DFT results

Compound	Symmetry	Case	Method	Remark	Result
amorphous SiO2 with 4.1 F atoms/nm²	-	surface O atom (bonded to Si, and to O of the adsorbate; 2.0 Å below the adsorbate-free surface's top heavy atom) beside adsorbed atomic O, adsorbed at an areal density of 0.69/nm²	r2SCAN on r2SCAN+rVV10 geometries	one small patch, and a learned potential made the glass; the surface is metastable, as it has a lower form; a bond of the surface opens	Bader charge of O (ground state) -0.82 e
monoclinic HfO2	P21/c	Zr_{Hf}–F_{O} pair, charge 0, spin 1/2, on the O site with 3 Hf at a mean 2.08 Å, about C1 symmetry, nucleus: Hf with 7 O at 2.05 to 2.28 Å, 3.57 Å from the atom with the most spin	r2SCAN on HSE06 geometries	hardly checked against measurements for such a metal; the isotropic part lacks core polarization	isotropic ¹⁷⁷Hf hyperfine coupling a 5.10 MHz; axial ¹⁷⁷Hf hyperfine coupling b (A∥ = a + 2b) 0.38 MHz
*CH2C(OH)CHCO → *CH2C(O)CHCO + *H over Pt(111)	-	-	rev-vdW-DF2	this method missed its lab check	activation barrier from the adsorbed reactant 0.61 eV; energy of the transition state relative to the gas-phase reactant -2.31 eV
N_O point defect close to the interface of amorphous Al2O3 on amorphous InGa3Zn2O8	-	d_int = 2.5 Å (in a-InGa3Zn2O8, from interface #1)	TASK	one site in one model; a metastable level in HSE06; includes a wider rearrangement of the stack; an unsure charge correction; the same calculation in HSE06 missed its lab check	transition level above valence band of amorphous InGa3Zn2O8 (+3/+2) 1.44 eV; transition level above valence band of amorphous InGa3Zn2O8 (+2/+1) 1.59 eV
an As vacancy near the interface of Al2O3 on In0.5Ga0.5As(110)	-	3.1 Å into the In0.5Ga0.5As from interface 1, the upper (110) face of In0.5Ga0.5As against Al2O3, at a site bonded to 2 Ga + 2 In	hybrid DFT (HSE06)	one site in one model; one charge is only metastable; includes a wider rearrangement of the stack; not converged with the cell's size; this method missed its lab check	transition level above valence band of In0.5Ga0.5As (-1/-2) 1.11 eV; transition level below conduction band of In0.5Ga0.5As (-1/-2) -0.59 eV; transition level above valence band of amorphous Al2O3 (-1/-2) 5.19 eV; transition level below conduction band of amorphous Al2O3 (-1/-2) 0.25 eV; transition level above valence band of In0.5Ga0.5As (-1/-3) 1.06 eV; transition level below conduction band of In0.5Ga0.5As (-1/-3) -0.54 eV
the fourth transition state in the aqueous oxidation of the Cd-S bond of Cd(OH)(H2O)2-SH (a cluster model of CdS) by Br2	-	3 further explicit waters, etchant at 1 mol/L, multistep oxidation; at this point: Cd-O forms and Cd-S breaks	ωB97M-V/SMD//B3LYP-D4	-	Cd-S Wiberg bond order (bond to the leaving group) 0.06; intrinsic atomic orbital charge on the central Cd 1.50 e; intrinsic atomic orbital charge on the leaving S -0.58 e; Cd-O Wiberg bond order (forming bond) 0.07
amorphous In-Zn oxide (In:Zn = 2:1)	-	O atom (neighbours In at 2.08 Å (which has 5 O), In at 2.08 Å (5 O), In at 2.18 Å (6 O)), defect-free, quenched sample 4, 1 eV broadening, energy scale calibrated to ZnO's measured peak	r2SCAN with half a core hole	not checked against measurements; a learned potential made the glass	peak cross-section of the O K-edge absorption (1st of 2 peaks) 0.90 Mb; peak cross-section of the O K-edge absorption (2nd of 2 peaks) 1.02 Mb
diffusion of the pair of substitutional S and a vacancy on Ni sites along the (101) twin boundary in MnP-type NiSi	-	-	DFT (r2SCAN)	not checked against measurements	segregation energy from the same defect in bulk NiSi (negative if bound) -1.82 eV